Crystal; System; Functional; Remark; Result
silicon-rich a-SiN:H ([H] = 13 at.%, cell composition Si52N56H16); one H2 molecule, at one cell's bottleneck, in a ring of 7 Si and 6 N atoms, centred 1.87 Å from the nearest atom of the undisturbed glass, closest contact H to Si 1.97 Å; r2SCAN+rVV10; "not checked against measurements; the glass is a bond-switching model"; "activation energy of permeability (peak of the lowest-barrier path across the glass, gas-phase reference) 1.59 eV; percolation barrier for diffusion through the glass, measured from the deepest site 1.57 eV; zero-point energy correction to the permeation barrier 0.15 eV"
amorphous GeSe; reaction Ge-Ge + NH3 → Ge-NH2 + H-Ge of one molecule with one Ge-Ge bond, lowest found in a search over such bonds; r2SCAN+rVV10; "this method missed its lab check on reaction energies; a learned potential made the glass"; reaction energy relative to the gas-phase molecule and the pristine glass (negative = exothermic) 0.38 eV
silicon; Na–Pt defect pair (Na_i–Pt_Si), spin-1/2 center with charge 0 and roughly C1 symmetry; PBEsol on HSE06 geometries; the ground state is unsure; "total net spin on sodium atoms 0.01 electrons; total net spin on platinum atoms 0.15 electrons; total net spin on silicon atoms 0.84 electrons"
α-cristobalite SiO2(101) with 4.9 single silanols per nm²; "reaction O-BEt2* + NH3 → O-BEt(NH2)* + C2H6 (co-reactant's ligand exchange; following O-H* + BEt3 → O-BEt2* + C2H6; the grafted B is bonded to one O of the surface), 1.63 nm² cell"; transition-state theory on HSE06-D3(BJ)//r2SCAN+rVV10; r2SCAN+rVV10 missed its lab check on barriers; "log10(r/s⁻¹) per free site from the gas at 1 Torr and 100 °C -7.5; log10(r/s⁻¹) per free site from the gas at 1 Torr and 200 °C -5.7; log10(r/s⁻¹) per free site from the gas at 1 Torr and 300 °C -4.5; log10(r/s⁻¹) per free site from the gas at 1 Torr and 400 °C -3.6; log10 of the rate constant (s⁻¹) for reaction from the adsorbed state at 100 °C -7.2; log10 of the rate constant (s⁻¹) for reaction from the adsorbed state at 200 °C -3.1"
amorphous gallium zinc oxide with an atomic Ga:Zn ratio of 5:1; "Ga atom (bonded to 6 O; 3.50 Å from the defect) at an O vacancy holding one H (charge +1; as H on metal; the missing O was bonded to 3 Ga; nearest metals Ga at 1.7 Å, Ga at 2.3 Å, Ga at 2.5 Å, Ga at 2.9 Å and Ga at 3.3 Å)"; LAK on r2SCAN geometries; "such values missed their lab check; a learned potential made the glass"; nuclear quadrupole coupling constant C_Q of ⁷¹Ga 19.6 MHz
zinc(II) oxide; Zn-site Pt, charge -1, spin 1/2, about Cs symmetry, nucleus: Pt with 3 O at 2.04 to 2.29 Å and 2 Zn at 2.67 to 2.68 Å, part of the defect and with the most spin; DD-PBE0 on HSE06 geometries; "transition-metal guests' couplings missed their lab check; much of the isotropic part may be the PAW potential's error; the orbital term is left out, and may be large"; average of the three principal values of the ¹⁹⁵Pt hyperfine tensor 4034 MHz
polar Pca2_1 ZrO2(001) slab between the Ti faces of two TiN(111) electrodes shorted together; 8 cation planes thick, rock-salt TiN strained to fit the film, abrupt single-domain model, polarization counted from cubic fluorite, with 1/2 O added and 1/2 H added for each outermost cation at its top interface, polarized toward the top interface; r2SCAN+rVV10; "not checked against measurements; a band edge is near the Fermi level in r2SCAN+rVV10, so carriers may spill into the film in the reference capacitor; electrons in the film probably pin an interface's barrier in the reference capacitor"; Φn(top interface) − Φn(stoichiometric top interface) 0.42 eV
(111)-oriented bixbyite Y2O3 hydroxylated to 3.1 bridging OH per nm² and then covered with 0.5 adsorbed HCl per nm²; A = 1.94 nm² per surface cell; r2SCAN+rVV10; from a provisional projection; "ICOHP_avg,before of retained Y–O back bonds for surface Y that ends up bonded to 1 added Cl -3.33 eV; post-modification mean ICOHP of surviving back bonds to O at surface Y bonded to 1 added Cl -3.09 eV"
CH3NH2* on Pt(111); -; RPBE//rev-vdW-DF2; the same calculation in rev-vdW-DF2 missed its lab check; "adsorption energy, with more negative values meaning stronger binding -0.65 eV; formation energy relative to CH4(g), NH3(g) and H2(g) 0.51 eV"
4H-silicon carbide; Mg–As defect pair (Mg_Si–As_Si), most stable geometry for each charge state; HSE06; not checked against measurements; "trap level Et − Ev (0/-) 0.86 eV; pressure dependence of the (0/-1) level above EV, d(ET − EV)/dP 1 meV/GPa; rate of change with pressure of EC − ET for the (0/-1) level 1 meV/GPa"
Si-Si bond oxidation by H2O2 in water (silicon cluster model Si(SiH3)F2-SiH3); c(etchant) = 1 mol dm⁻³, one-step oxidation, no extra explicit water molecules; ωB97M-V/C-PCM//B3LYP-D4; "this method missed its lab check; a closed shell was kept, though an open one is lower; probably too high, as this functional overestimates saddles with a long O-O bond"; Gibbs energy of the transition state relative to the separated reactants (2 Si-O bonds form, Si-Si breaks, O-O breaks and H transfer, 25 °C) 138.4 kJ/mol
interstitial H in a non-crystalline In-Al-Zn mixed oxide (In:Al:Zn = 3:1:2 by moles of metal); charge state 0, H bonded to two Zn atoms (1.67 and 1.71 Å), closest O 2.50 Å away from H; r2SCAN; a learned potential made the glass; Bader charge on H -0.24 e
the aqueous cleavage of the Si-O bond of SiH(SiH3)2-OH (a cluster model of silicon) by water; 3 further explicit waters, in pure water, an alternative to the lowest path found, associative path; ωB97M-V/SMD//B3LYP-D4; this method missed its lab check; activation free energy at 25 °C (largest rise from the reactants or any earlier minimum) 95.8 kJ/mol
amorphous InGaZnO_x (In/Ga/Zn molar ratio 2/1/3); "O atom (bonded to 2 In and 1 Ga; 3.70 Å from the defect) at interstitial H (charge -1; as H on metal; nearest metals In at 1.8 Å, Zn at 2.4 Å, Zn at 2.5 Å, In at 2.8 Å and Zn at 3.0 Å)"; r2SCAN; "not checked against measurements; a learned potential made the glass; usually not the lowest form at this charge; without the cell's charged background, about 0.2 eV higher per unit of positive charge; with the core hole its sign may differ"; "initial-state chemical shift of the O 1s binding energy from its mean in the defect-free film 0.23 eV; initial-state chemical shift of the O 1s XPS binding energy from the same atom's defect-free value 0.16 eV"
bare (0001) face of beta-Si3N4; "surface N atom (bonded to 2 Si, and to C of the adsorbate; 0.3 Å below the adsorbate-free surface's top heavy atom) beside reacted dicobalt hexacarbonyl tert-butylacetylene (split into C12H9Co2O6 (on N and Si) and H (on N)), at a coverage of 0.67/nm²"; PBEsol ΔSCF on r2SCAN+rVV10 geometries; "its lab check passed, but had no case like this; the surface is metastable, as it has a lower form; other products may be lower"; "N 1s binding energy (referenced to the vacuum level of the adsorbate-free surface, calibrated to one measured line) 403.63 eV; N 1s BE shift from the substrate signal 0.82 eV"
H diffusion along the Σ5 (310)[001] symmetric tilt grain boundary in bcc Mo; -; PBEsol; the same calculation in r2SCAN missed its lab check; "H_i migration barrier, [001] direction 0.46 eV; H_i migration barrier, [1-30] direction 0.46 eV"